Calculated properties

According to DD-PBE0 on r2SCAN geometries, an extra Sr atom in amorphous AlN (Fermi level at mid-gap) (remark: not checked against measurements; a learned potential made the glass) has a ground-state charge state of 2 e.
At the r2SCAN+rVV10 on r2SCAN geometries level, Rh interstitial in a-MgSiO3 (ε_F = E_g/2, referenced to the VBM) (remark: not checked against measurements; a learned potential made the glass) shows a ground-state charge state of 1 e.
According to HSE06 on r2SCAN geometries, interstitial Ag at the Cd core of the Frank partial of interstitial type in CdTe in F-43m (Burgers vector 1/3⟨111⟩, line along ⟨110⟩, fault plane (111), lowest core structure found, one defect per 18.5 Å of line) (remark: not checked against measurements) has a most stable charge state at the dislocation core with the Fermi level 65% of the way up the gap of 1 e and a lowest-formation-energy charge state in the bulk crystal, E_F − E_V = 65% of E_g of 1 e.
At the DD-PBE0 on r2SCAN geometries level, an added Rh atom in a-SiCN:H (H content 21 at.%) (ε_F = E_g/2, referenced to the VBM) (remark: not checked against measurements; the glass is a bond-switching model; no lower charge was tried; the guest binds to a flaw of the glass in some cells) shows a ground-state charge state of -1 e.
At the DD-PBE0 on r2SCAN geometries level, an extra Co atom in amorphous MgAl2O4 (Fermi level at mid-gap) (remark: not checked against measurements; a learned potential made the glass) shows a ground-state charge state of 2 e.
According to HSE06 on r2SCAN geometries, interstitial F at the perfect screw dislocation in GaAs in F-43m (Burgers vector 1/2⟨110⟩, line along ⟨110⟩, core structure: glide set, reconstructed with a double period, one defect per 16.0 Å of line) (remark: not checked against measurements) has a ground-state charge of the core-segregated defect with E_F at the middle of the band gap of 1 e, a most stable charge state in the bulk with the Fermi level at mid-gap of -1 e and a (+1/-1) transition level above the bulk valence band maximum for the defect in bulk material of 0.23 eV.
At the HSE06 on r2SCAN geometries level, Cu_i at the 30° In-core Shockley partial in cubic InP in F-43m (Burgers vector 1/6⟨112⟩, line along ⟨110⟩, glide plane (111), core structure: glide set, with its core atoms paired along the line, one defect per 16.7 Å of line) (remark: not checked against measurements) shows a most stable charge state at the dislocation core with the Fermi level 65% of the way up the gap of 1 e and a lowest-formation-energy charge state in the bulk crystal, E_F − E_V = 65% of E_g of 1 e.
According to DD-PBE0 on r2SCAN geometries, Ir interstitial in a-La2Hf2O7 (ε_F = E_g/2, referenced to the VBM) (remark: not checked against measurements; a learned potential made the glass) has a ground-state charge state of 1 e.
At the HSE06 on r2SCAN geometries level, Fe interstitial in a-InGaZnO4 (ε_F = E_g/2, referenced to the VBM) (remark: not checked against measurements; a learned potential made the glass) shows a ground-state charge state of 3 e.
At the HSE06 on r2SCAN geometries level, Ti on Si's site at the 90° Shockley partial in Si in Fd-3m (Burgers vector 1/6⟨112⟩, line along ⟨110⟩, glide plane (111), core structure: glide set, with the single-period reconstruction, one defect per 15.4 Å of line) (remark: not checked against measurements) shows a ground-state charge of the core-segregated defect with E_F at the middle of the band gap of 0.00 e, a most stable charge state in the bulk with the Fermi level at mid-gap of 0.00 e, a (0/-1) transition level above the bulk valence band maximum for the defect at the dislocation core of 0.93 eV and a (0/-1) transition level above the bulk valence band maximum for the defect in bulk material of 0.96 eV.
At the r2SCAN+rVV10 on r2SCAN geometries level, Zr interstitial in a-Si3N4 (ε_F = E_g/2, referenced to the VBM) (remark: not checked against measurements; a learned potential made the glass; no lower charge was tried; the guest binds to a flaw of the glass in some cells) shows a ground-state charge state of 0.00 e.
According to r2SCAN+rVV10 on r2SCAN geometries, an interstitial Mn in organosilicate glass (SiCOH) with CH2 making up a quarter of the inter-silicon bridges (ε_F = E_g/2, referenced to the VBM) (remark: not checked against measurements; the glass is a bond-switching model; no lower charge was tried) has a ground-state charge state of 0.00 e.